First-principles data

r²SCAN+rVV10 predicts that Th2N2Te3 (Immm) has a theoretical density of 8.07 g cm⁻³, an energy above the convex hull of competing phases of 76 meV per atom and a cohesive energy of 5.72 eV atom⁻¹. DFT (r2SCAN) predicts that Cs3BaF5 (I4/mcm) has a theoretical density of 4.57 g cm⁻³, an energy above the convex hull of competing phases of 152 meV per atom and a cohesive energy of 4.09 eV atom⁻¹. DFT (r2SCAN) gives SrIr2In2 (I4/mmm) a theoretical density of 10.37 g cm⁻³, an energy above the convex hull of competing phases of -7 meV per atom, a cohesive energy of 4.59 eV atom⁻¹ and a DOS at the Fermi level of 0.39 per eV per atom. DFT (r2SCAN) gives U3Si2C2 (I4/mmm) a theoretical density of 11.15 g cm⁻³, a cohesive energy of 6.23 eV atom⁻¹ and a DOS at the Fermi level of 1.11 per eV per atom. DFT (r2SCAN) gives manganese(IV) oxide (Pbcn) a theoretical density of 5.33 g cm⁻³, an energy above the convex hull of competing phases of 15 meV per atom and a cohesive energy of 4.96 eV atom⁻¹. Experimentally, MnO2 (phase not stated) has a cohesive energy of 1299.1 kJ/mol (298.15 K, atomisation enthalpy at 298 K). Experimentally, MnO2 (pyrolusite, P42/mnm) has a density of 5.203 g/cm³ (X-ray). DFT (r2SCAN) predicts that LaCo3Ni2 (P6/mmm) has a theoretical density of 8.39 g cm⁻³, a cohesive energy of 4.61 eV atom⁻¹ and a DOS at the Fermi level of 0.902 per eV per atom. DFT (r2SCAN) gives Yb4Mg3Ga (Im-3m) a theoretical density of 6.51 g cm⁻³, a cohesive energy of 2.22 eV atom⁻¹ and a DOS at the Fermi level of 1.395 per eV per atom. r²SCAN+rVV10 predicts that LaAlCrS4 (I-4) has a theoretical density of 3.71 g cm⁻³, an energy above the convex hull of competing phases of 37 meV per atom and a cohesive energy of 5.04 eV atom⁻¹. DFT (PBEsol) gives Ca2Hg2FeO5 (R-3m) a theoretical density of 6.54 g cm⁻³ and a DOS at the Fermi level of 0.05 per eV per atom. DFT (r2SCAN) gives HfNi12Ga3 (P4/mmm) a theoretical density of 9.89 g cm⁻³, an energy above the convex hull of competing phases of 5 meV per atom, a cohesive energy of 4.75 eV atom⁻¹ and a DOS at the Fermi level of 0.56 per eV per atom. DFT (r2SCAN) gives Pd2PbSn3 (P-4m2) a theoretical density of 9.17 g cm⁻³, an energy above the convex hull of competing phases of 46 meV per atom, a cohesive energy of 3.76 eV atom⁻¹ and a DOS at the Fermi level of 0.39 per eV per atom. r²SCAN+rVV10 gives MnRhP (P4/nmm) a theoretical density of 8.37 g cm⁻³, a cohesive energy of 4.91 eV atom⁻¹ and a DOS at the Fermi level of 0.391 per eV per atom.